[DFT (PBEsol)] Ti2Sn2S7Se, sheet, +0.8% uniaxial strain along a shortest lattice vector: cell parameter a = 6.317 Å, b-axis lattice constant = 6.953 Å, average nearest-neighbour interatomic distance = 2.458 Å, thickness between the outermost atoms = 3.025 Å, shortest center-to-vertex distance in the Ti coordination polyhedron = 2.373 Å, maximum first-shell bond length around titanium = 2.630 Å
[revPBE] InLi3 (space group Fm-3m): D(E) averaged from about 0.2 eV below to about 0.2 eV above E_F = 0.399 states/eV per atom, average electron speed at the Fermi level = 8.496 10⁵ m/s
[GFN1-xTB (tight binding)] ordered InP0.25As0.75 (space group R3m): atomic volume = 28 Å3/atom
[MACE-MPA-0 (machine-learned potential)] Pd3Ag3Sn2 (space group Pmm2) (remark: without LO-TO splitting): highest phonon wavenumber at q = 0 (without LO–TO splitting) = 158 cm^-1